1. (100)-oriented Si0.5Ge0.5 in the 2×1 dimer reconstruction with one chemisorbed H at every dimer atom, C atom (in C2H6N; bonded to 3 H and N; one of 2 alike) of reacted Sn(NMe2)4 (split into C6H18N3Sn (on Ge) and C2H6N (on Si)), coverage 0.82 per nm²: HSE06 ΔSCF on r2SCAN+rVV10 geometries (remark: not checked against measurements; one random arrangement of the alloy; other products may be lower) core-level C 1s binding-energy shift (relative to C bonded to 3 H and N in gaseous Sn(NMe2)4) -1.20 eV
2. pristine ruthenium (0001) substrate, C atom (in C5H16NSi2; bonded to 3 H and Si; one of 5 alike) of reacted SiMe3(NHSiMe3) (split into C5H16NSi2 (on Ru) and CH3 (on Ru)), coverage 0.99 per nm²: r2SCAN ΔSCF on r2SCAN+rVV10 geometries (remark: not checked against measurements; other products may be lower) core-level C 1s binding-energy shift (relative to C bonded to 3 H and Si in gaseous SiMe3(NHSiMe3), after adding the adsorbate-free surface's work function) -0.48 eV, initial-state part of the C 1s shift (relative to C bonded to 3 H and Si in gaseous SiMe3(NHSiMe3), after adding the adsorbate-free surface's work function) 1.57 eV, final-state (screening) part of the C 1s shift (relative to C bonded to 3 H and Si in gaseous SiMe3(NHSiMe3), after adding the adsorbate-free surface's work function) -2.05 eV
3. α-cristobalite SiO2(101) with 4.9 single silanols per nm², C atom (in C2H6NSi; bonded to 2 H, N and Si) of the adsorbed product of the step O-SiH(NMe2)2* → O-SiH(NMeCH2)* + HNMe2 (earlier: SiH(NMe2)3 binds at O-H and loses NMe2 as HNMe2), coverage 0.61 per nm²: r2SCAN ΔSCF on r2SCAN+rVV10 geometries (remark: not checked against measurements; the product may have lower forms) core-level C 1s binding-energy shift (relative to C bonded to 3 H and N in gaseous SiH(NMe2)3) -0.41 eV, initial-state part of the C 1s shift (relative to C bonded to 3 H and N in gaseous SiH(NMe2)3) 0.72 eV, final-state (screening) part of the C 1s shift (relative to C bonded to 3 H and N in gaseous SiH(NMe2)3) -1.13 eV
4. F–Si(100)(2×1) with one Si–F bond per dimer atom, C atom (in C5H5N; bonded to H, C and N) of reacted pyridine (inserted into a surface Si-Si bond), coverage 0.85 per nm²: HSE06 ΔSCF on r2SCAN+rVV10 geometries (remark: not checked against measurements; other products may be lower) core-level C 1s binding-energy shift (relative to C bonded to H, N and C in gaseous pyridine) -0.39 eV